DFT results

Calculations on the metal atom (of those within 4 Å) whose 1s level changes most at interstitial H (charge +1) in amorphous InGaZnO4 of low density (5.53 g/cm³) with HSE06 on r2SCAN geometries (remark: such values missed their lab check, which had only other elements; a learned potential made the glass; some sites include a lasting rearrangement of the glass) yield a size of the quadrupole coupling C_Q of ¹¹⁵In (mean over 12 sites where that is In) of 263 MHz, a size of the quadrupole coupling C_Q of ¹¹⁵In (lowest of 12 sites where that is In) of 173 MHz, a size of the quadrupole coupling C_Q of ¹¹⁵In (highest of 12 sites where that is In) of 346 MHz, a scatter (1σ) of the size of the quadrupole coupling C_Q of ¹¹⁵In (over 12 sites where that is In) of 50 MHz and a size of the quadrupole coupling C_Q of ¹¹⁵In (mean over the 8 sites where it's bonded to 5 O) of 279 MHz. With rev-vdW-DF2, we obtain for an ordered monolayer of the carboxylic acid C12H25NO2 (R-COOH → RCOO* + H*, R = 11-aminoundecyl, H* on a surface anion) on bare m-HfO2(-111) surface (areal density 4.58 nm⁻², 2-molecule supercell) (remark: this kind of calculation missed its lab check) a monolayer thickness (from the uncoated surface's top atom to the molecules', not counting H) of 13.1 Å. With PBE0-D3(BJ)//ωB97X-D3(BJ), we obtain for the gas-phase silylation reaction IrCl(CO)3 + SiHCl3 → Ir(SiCl3)(CO)3 + HCl (remark: not checked against measurements) a transition-state enthalpy at 298 K (relative to the separated reactants, singlet path, step 1 of 2) of 33.6 kJ/mol. Calculations on the etch step PF3(g) → F (on 1 Ge) + PF2 (on 1 Ge) (PF3 breaking its P-F bond) on bare Ge(111), with adatoms and rest atoms (2×2) (computational cell spanning 1.66 nm² in the surface plane) with HSE06-D3(BJ)//r2SCAN+rVV10 (remark: not checked against measurements; a lower path may exist) yield an activation barrier (from the adsorbed state) of 1.14 eV, a transition-state energy (relative to the separated reactants) of 0.75 eV, a reverse barrier of 0.99 eV and an overall barrier (largest rise from any state to a later one) of 1.14 eV. Calculations on the reaction Rh(hfac)(CO)2* → Rh(CO)2* + hfac* on Rh(111) precovered with 15.9 Zn per nm² (1.57 nm² cell, hfac: hexafluoroacetylacetonate) with RPBE//rev-vdW-DF2 (remark: the reactant is unbound in this method, so this means little) yield an activation barrier from the adsorbed reactant of 0.54 eV. With PBEsol ΔSCF on r2SCAN+rVV10 geometries, we obtain for an F atom (bonded to 3 Mo of the surface; one of 4 alike) of reacted SF4 (split into S (on Mo) and 4 × F (on Mo)) on adsorbate-free Mo (110) facet (at a coverage of 0.89/nm²) (remark: its lab check passed, but had no case like this; other products may be lower) a core-level F 1s binding energy (from the Fermi level, calibrated to one measured line) of 684.77 eV. With r2SCAN+rVV10, we obtain for the etch step (*O)SiCl3 + HF(g) → *OH + SiCl3F(g) (HF breaking the last Si-O back bond; once the site has reacted with 2 HCl) on α-cristobalite SiO2(101) with 4.9 Cl per nm² (1.63 nm² cell) (remark: not checked against measurements) an adsorption energy before reaction (negative if bound) of -0.37 eV, a reaction energy (from the separated reactants to the separated products) of -0.07 eV, a reaction energy (from the separated reactants to the separated products, at the best site found) of -0.14 eV, a reaction energy (from the separated reactants to the adsorbed products, before desorption) of -0.44 eV and a desorption energy of the gaseous product of 0.37 eV. With ωB97M-V/SMD//B3LYP-D4, we obtain for the aqueous oxidation of the Ge-H bond of GeH(SiH3)2-H (a cluster model of SiGe) by HO2⁻ (3 further explicit waters, etchant at 1 mol/L, one-step oxidation) (remark: this method missed its lab check; probably too high, as this functional overestimates saddles with a long O-O bond; ωB97M-V's barriers for Ge and SiGe are far above those from measured etch rates) a gas-phase electronic part of the Gibbs energy barrier at 25 °C of 57.4 kJ/mol, a continuum solvation part of the Gibbs energy barrier at 25 °C of 28.4 kJ/mol, a zero-point part of the Gibbs energy barrier at 25 °C of -3.2 kJ/mol, a thermal enthalpy part of the Gibbs energy barrier at 25 °C of 2.4 kJ/mol and an entropic (-TΔS) part of the Gibbs energy barrier at 25 °C of 46.4 kJ/mol. Calculations on a N antisite on the B site in BN (space group F-43m) (spin magnetic moments of 1 and 0 μB in charge states -1 and -2, respectively, metastable in charge state -2) with r2SCAN meta-GGA (remark: this method missed its lab check) yield a transition level above valence band (-1/-2) of 4.78 eV and a transition level below conduction band (-1/-2) of 0.22 eV. Calculations on Se-doped BAs (F-43m, 3.12% of As sites substituted, 1.1×10²¹ cm⁻³) (periodically doped with neutral impurities, r2SCAN cell parameters from before doping, excluding SOC) with r2SCAN meta-GGA (remark: not checked against measurements) yield a Fermi level above the conduction band edge of 0.283 eV. Calculations on Cl2 adsorbed on bare β-Si3N4(0001) (coverage 0.67 per nm², intact) with r2SCAN+rVV10 (remark: the surface is metastable, as it has a lower form; at best metastable, as a reacted form is lower in r2SCAN+rVV10) yield a shortest bond from adsorbate Cl to surface Si of 2.33 Å and a largest change in Cl-Cl bond length on adsorption of 0.155 Å. With r2SCAN on HSE06 geometries, we obtain for an Au substitutional in diamond (C) (charge -2, spin 1/2, about Cs symmetry, nucleus: C with 3 C at 1.48 to 1.49 Å and 1 Au at 1.92 Å, with the most spin) a net spin on the atom (in its Voronoi cell) of 0.316 electrons. With HSE06 hybrid DFT, we obtain for V_O near the a-La2O3/a-HfO2 interface (interface 1, depth 3.5 Å into a-La2O3, 4 lanthanum neighbors) (remark: one site in one model) a net spin moment (charge state +1) of 1 μB, a shortest distance across the vacancy, La-La (charge state +1) of 3.65 Å and a largest Hirshfeld spin of one atom, on La (charge state +1) of 0.30 μB. With TASK, we obtain for interstitial Si near the interface of HfO2/SiO2 on Si(001) (2.6 Å into the amorphous SiO2 from interface 1, the upper (001) face of Si against SiO2, bonded to 2 O at charge +2, bonded to 1 O + 2 Si at charge -2) (remark: one site in one model; one charge is only metastable; its depth differs with its charge; the same calculation in HSE06 missed its lab check) a transition level above valence band of Si (+2/+1) of -0.47 eV. With RPBE on rescaled r2SCAN geometries, we obtain for an isolated 1.14 nm thick (001) slab of tantalum phosphide TaP (space group I41md) (8-atomic-layer slab, asymmetric termination, ordered F adsorption on the Ta-terminated top side at a coverage of 9 × 10¹⁴ atoms/cm²) (remark: this method missed its lab check on elements' work functions) a work function (mean of the top and bottom faces) of 5.34 eV. Calculations on an orthorhombic (Pca2_1) Hf0.5Zr0.5O2(001) ferroelectric capacitor with O-terminated RuO2(100) electrodes at zero bias (8 cation planes thick, ordered alloy, rutile RuO2 strained to fit the film, abrupt single-domain model, polarization counted from cubic fluorite, with 1/2 O removed and 1/2 N added for each outermost cation at its top interface, polarized away from the top interface) with RPBE on r2SCAN+rVV10 geometries (remark: the same calculation in HSE06 missed its lab check; an electrode reconstructed; sensitive to spin) yield an electron barrier (interface that the polarization points away from) of 2.61 eV, an electron barrier (interface that the polarization points toward) of 1.72 eV, a hole barrier (interface that the polarization points away from) of 1.52 eV and a hole barrier (interface that the polarization points toward) of 2.41 eV.